monoclinic Sc₃C₂ [C2/m, no. 12] | DFT (PBEsol) | density of states N(E) averaged over approximately E_F ± 0.4 eV 0.469 states/eV per atom | largest normal-mode wavenumber at the simulation cell's Brillouin-zone center 618.9 cm⁻¹
rhombohedral CdRb₂Cs₂P₂ [R3̄m, no. 166], same cell size and shape as Cs₂K₂CdP₂ | DD-r²SCANH | computed E_g (direct) 2.132 eV
MgHfO3 [R-3] | r2SCAN meta-GGA | static relative permittivity 14
rhombohedral BiZn₃Sr₃As₂H₃ [R3, no. 146] | mBEEF | volume 20 Å3/atom
orthorhombic aluminium vanadate [Cmcm, no. 63] | SCAN (remark: doubtful: it includes the strain energy of another functional's geometry) | heat of formation -2.9 eV per atom
tetragonal In₂CoSc₃ [P4/mmm, no. 123] | DFT-LDA | density of states N(E) averaged over approximately E_F ± 0.2 eV 0.722 states/eV per atom | maximum local spin moment 0.001 Bohr magnetons
orthorhombic AlScY₂N₄ [Pmmm, no. 47] | DFT (PBEsol) | bulk elastic modulus 187 GPa
rhombohedral Ge₄SF₆ [R3, no. 146] | r²SCAN+rVV10 | hole effective mass m_h* harmonically averaged over directions 1.273 m_e
tetragonal Cr₂LaSi₂C [P4/mmm, no. 123], -0.5% axial strain in the [001] direction | SevenNet-0 (machine-learned potential) | strain energy per atom 0.168 meV per atom | uniaxial stress (tension positive) -0.752 GPa
KRbLaBiSe4 [P2/m] | r²SCAN50 | computed band-gap energy 4.4 eV
cubic IrTaGe [F4̄3m, no. 216], -2% (110) biaxial strain | rSCAN | volume 17 Å3/atom
Cu4Ni2Sn3Sb3 [R32] | HISS | volume 18 Å3/atom
Zr5Al2 [C2/m], at 6 GPa | DFT (PBEsol) | lowest ω_opt(Γ) (< 0 if imaginary) 113.6 cm⁻¹
InAl4P5 [R3m], +1% biaxial strain in the (0001) plane | r2SCAN meta-GGA | lowest ω_opt(Γ) (< 0 if imaginary) 56.25 cm⁻¹ | lattice thermal conductivity (κ_xx + κ_yy + κ_zz)/3 at 300 K 38.60 W/m·K | κ_L (⊥ c, 300 K) 50.65 W/m·K | Tr(κ_L)/3 at 300 K with zero isotopic mass variance 38.66 W/m·K
monoclinic TaNbC [P2₁/m, no. 11] | HSE06 hybrid DFT | density of states N(E) averaged over approximately E_F ± 0.2 eV 0.227 states/eV per atom
hexagonal SnSc₄N₂Se [P6̄m2, no. 187] | HISS | computed band-gap energy 0.0 eV